Calculated properties

Formula & Symmetry & Case & Method & Remark & Result \\
\hline
Heusler Ni$_2$CuSn & - & - & r²SCAN & - & heat of formation -0.11 eV/atom \\
Cu3AgGa5 & I-4m2 & - & GGA-PBEsol & - & atomic volume 16.0 Å3/atom \\
Y3Pd2Al7 & R-3m & +2% uniaxial strain along [0001], other dimensions held & r²SCAN & - & density of states within about 0.4 eV of the Fermi energy 0.442 states/eV per atom; E$_{strained}$ − E$_{unstrained}$ 4.515 meV/atom; uniaxial stress σ (positive in tension) 3.838 GPa \\
Nb$_3$Co$_2$Mo$_2$ & R$\bar{3}$m, No. 166 & - & HISS & - & calculated E$_{gap}$ 0.00 eV \\
BaSrGa2 & P-1 & P-1 order with 67% unlike pairs & PET-MAD-S 1.6 (machine-learned potential) & doubtful: the cells may differ in a second way, such as a distortion that only some of them made, so their differences needn't come from the stated change & atomic volume 36.4 Å3/atom \\
V$_5$RhIn$_2$ & P$\bar{4}$m2, No. 115 & - & r²SCAN & - & a 4.914 angstrom; lattice parameter c 4.980 angstrom; calculated density 8.107 g/cm3; average nearest-neighbour interatomic distance 2.514 angstrom; minimum distance from Rh to its nearest neighbors 2.490 angstrom; maximum distance from Rh to its first-shell neighbors 3.047 angstrom \\
LiLu$_2$NbO$_6$ & P2$_1$/c, No. 14 & +0.8% biaxial strain in the (010) plane & GGA-PBEsol & - & E$_{strained}$ − E$_{unstrained}$ 0.732 meV/atom; average in-plane normal stress (+ tensile, − compressive) 1.262 GPa \\
FeI$_3$ & R$\bar{3}$, No. 148 & on the lattice of RuI3 & HSE & - & magnetic moment per atom 1.25 μB per atom \\